Formula, Theory, Minimum adsorbate–surface C–Ir distance [angstrom], Minimum adsorbate–surface O–Ir distance [angstrom], max. C-C bond length (adsorbate) [angstrom], Longest carbon-oxygen bond length in the adsorbate [angstrom], C–H bond distance in the adsorbate [angstrom]
CC(O)CCHO/Ir(100) adsorption system, rev-vdW-DF2, 1.93, 2.12, 1.52, 1.36, 1.10